DFT results

Calculations on W (Im3̄m, cubic) (tensile axis ∥ [111], all other σij = 0) with r2SCAN yield a strain energy at 30% tensile strain of 816.0 meV/atom.